DFT results

- Ti2WRu (P4/mmm), (110) surface, 8.7 Å film: GGA-PBEsol density of electronic states g(E) within roughly 0.2 eV on either side of the Fermi level 1.238 states/eV per atom
- Zr₂PdGe₂ (C2/m), Sn substituting for Ge (next to 1 Ge, 3 Pd and 5 Zr), 1 in 12: HSE density of electronic states g(E) within roughly 0.4 eV on either side of the Fermi level 0.379 states/eV per atom
- PtBi₂Se(112̄0) surface (R3̄m), 5.9 Å film: HSE calculated energy gap 0.00 eV
- Sc2Zr2O7 (C2/m), (010) surface, 4.4 Å film: HSE12 (remark: doubtful: it includes the strain energy of another functional's geometry) surface energy σ 1.21 J m⁻²
- Fe₂MnGeN(100) surface (I4/mcm), 7.7 Å film: GGA-PBEsol (remark: not the ground state; doubtful) surface energy σ 1.96 J m⁻²
- TaAt₄ (C2/m): TPSSh calculated widest gap in the density of states around EF 0.614 eV, calculated E_gap (HOMO-LUMO) 0.614 eV
- Cs₄BeP₂(101̄0) surface (R3̄m), 5.2 Å film: HISS+SOC EA 1.09 eV
- double perovskite Ba₂MgUO₆: HSE calculated widest gap in the density of states around EF 3.942 eV, calculated E_gap (HOMO-LUMO) 3.942 eV